Q: What does r2SCAN+rVV10 with HSE06 band edges give for the 1T'-MoTe2 (001)/AlP (110) contact (remark: this method failed a lab check: a barrier's change between two metals on one substrate)?
A: The barrier height Φ_Bn is 0.63 eV and the barrier height Φ_Bp is 1.63 eV.

Task: estimate the r²SCAN result for a RuO2/AlGaAs2 (110) stack.
Answer: interfacial energy per unit area (γ_int) -4.38 J m-2

Task: estimate the r2SCAN+rVV10 with HSE06 band edges result for WSi2N4 on TiNBr (remark: unreliable, as it has next to no gap).
Answer: conduction-band edge of WSi2N4 above that of TiNBr 1.951 eV

Q: What does r2SCAN+rVV10 with HSE06 band edges give for the 1L-GaS/graphite interface (remark: this method failed a lab check: a barrier's change between two contacts, against spectra)?
A: The barrier height Φ_Bn is 1.003 eV and the barrier height Φ_Bp is 2.272 eV.

Task: estimate the a dielectric-dependent hybrid with spin–orbit coupling result for the KSb0.75Nb0.25O3/YInO3 interface on a (001) YInO3 substrate (remark: this method failed a lab check: barrier for electrons).
Answer: conduction-band edge of YInO3 above that of KSb0.75Nb0.25O3 2.380 eV

Q: What does r2SCAN+rVV10 give for Pnma Sb2S3(100) on F-43m GaP(110)?
A: The work of separation is 0.37 J m-2, the minimum distance across the interface d_min is 2.50 Å and the interface dipole potential is -0.62 eV.

Task: estimate the r2SCAN with hybrid band edges result for a La0.6Hf0.4O1.7/GaN stack (remark: a learned potential made the glass).
Answer: valence-band edge of GaN above that of La0.6Hf0.4O1.7 0.741 eV

Q: What does dielectric-dependent PBE0 give for a Si0.9Ta0.1O1.76N0.2/InAs stack (remark: a learned potential made the glass; this method failed its lab check)?
A: The calculated E_g (insulator) is 8.014 eV.

Task: estimate the r2SCAN+rVV10 with HSE06 band edges result for the ZnSnP2 (100)/Pb2ZrTiO6 (110) [perovskite (100)] interface.
Answer: valence-band edge of ZnSnP2 above that of Pb2ZrTiO6 -0.13 eV

Task: estimate the r²SCAN result for a Cr3Si/Si (001) stack, with interfacial Ag.
Answer: interfacial energy per unit area (γ_int) 1.82 J m-2

Q: What does r2SCAN+rVV10 with HSE06 band edges give for the AlInAs2 (001) [zincblende (100)]/LaSF (001) interface?
A: The valence-band edge of AlInAs2 above that of LaSF is 2.24 eV and the conduction-band edge of AlInAs2 above that of LaSF is 1.28 eV.

Q: What does r2SCAN+rVV10 give for Ti3SiC2 (0001) grown on hexagonal CdS (10-10) (remark: this method failed a lab check: work of separation)?
A: The work of separation is 2.61 J m-2.

Q: What does r2SCAN+rVV10 give for P4/nmm ZrSiSe(001) on C2/c MgGeO3(110) (remark: this method failed a lab check: work of separation)?
A: The work of separation is 0.37 J m-2.

Task: estimate the r2SCAN+rVV10 result for a Pt3Sn (111) coating on ZrSiO4 (100) (zircon type) (remark: this method failed a lab check: a work of adhesion's change between two substrates).
Answer: work of separation 0.79 J m-2, adhesion energy W_ad (capped at twice the metal's surface energy) 0.79 J m-2 and θ_c 123 °

Task: estimate the r2SCAN with HSE06 band edges result for a ScB2/Si (111) stack (remark: this method failed its lab check).
Answer: barrier height Φ_Bn 0.23 eV and barrier height Φ_Bp 0.89 eV

Q: What does r2SCAN+rVV10 with HSE06 band edges give for the 2D heterostructure WSTe/MoSeS (remark: unreliable, as it has next to no gap)?
A: The conduction-band edge of WSTe above that of MoSeS is 1.137 eV.